[HSEsol] Ti6AlN7 [C2/m, #12], cell parameters taken from Ga6AlN7: calculated band gap = 0.00 eV
[PBE+SOC] HfSiC2 [P3m1, #156], (11-20) biaxial strain, ε∥ = -1.5%, ε⊥ = 0: calculated band gap = 0.67 eV
[HSE06@PBE] Cd3Se2Te [P3m1, #156], +0.75% axial strain in the [0001] direction: calculated band gap = 0.81 eV
[GFN1-xTB (tight binding)] ordered AgBr0.5I0.5 [C2/m, #12]: calculated band gap = 1.66 eV
[TPSS] ordered In0.6Ga0.4As [R3m, #160], (11-20) biaxial strain, ε∥ = +1.6%, ε⊥ = 0: calculated band gap = 0.00 eV
[DFT (LDA)] Mg4SSeTe2 [Imm2]: calculated band gap = 0.83 eV
[DFT (r2SCAN)] TiTaGe2 [R-3m, #166]: calculated band gap = 0.00 eV
[r²SCAN+D3(BJ)] ordered Cu3Al0.5Ga0.5 [Pmm2, #25], at 5 GPa: calculated band gap = 0.00 eV
[DFT (PBE)] W4SSe7 [P3m1], +3.6% uniaxial strain along [1-100]: calculated band gap = 0.60 eV
[DFT (PBEsol)] GdAuSn [F-43m, #216], cell parameters taken from ScAuSn (remark: doubtful: the gap is so narrow that the bands may be crossed or inverted): calculated band gap = 0.05 eV
[DFT (PBEsol)] HSnPS3, 2D form: calculated band gap = 2.07 eV
[LDA+SOC] ordered Sn0.5Ge0.5 [Pmm2, #25], -1% axial strain in the [010] direction: calculated band gap = 0.00 eV
[HSE06@PBE] BiGaO3 [C2/m, #12], +1.6% axial strain in the [001] direction: calculated band gap = 2.78 eV
[hybrid DFT (HSE06)] Cd2BiCl [R3m, #160]: calculated band gap = 0.00 eV
[PBE+D3(BJ)] In3Al4P3As4 [R3m, #160]: calculated band gap = 0.96 eV
[DFT (PBEsol)] AgIr3Ni2 [P3m1, #156], cell parameters taken from RuIr3Ni2: calculated band gap = 0.00 eV
[AM05] alpha-boron [R-3m, #166]: calculated band gap = 1.31 eV [experimental value: B (phase not stated): band gap = 1.55 eV (298 K)]
[SCAN] Al3B3N5Sb [P3m1] (remark: doubtful: the cells may differ in a second way, such as a distortion that only some of them made, so their differences needn't come from the stated change): calculated band gap = 0.00 eV
[GW (G₀W₀@PBE)] ordered AlP0.25Sb0.25As0.5 [I-4, #82]: calculated band gap = 1.68 eV
[DFT (PBEsol)] Rb2PbO3 [Cmcm, #63], uniaxial strain ∥ [100]: +1.6%, transverse dimensions constant: calculated band gap = 1.27 eV
[GW (G₀W₀@PBE)] ScInO3 [P6_3/mmc, #194]: calculated band gap = 3.35 eV
[PW91] TaNiH [Amm2, #38]: calculated band gap = 0.00 eV
[HSE06@PBE] ordered Cs0.5Na0.5Cl [R-3m, #166], under biaxial strain of -1.5% in the (0001) plane: calculated band gap = 5.89 eV
[HSE06@PBE] Re2O4Cl5 [P1, #1], under biaxial strain of +1.5% in the (001) plane: calculated band gap = 2.07 eV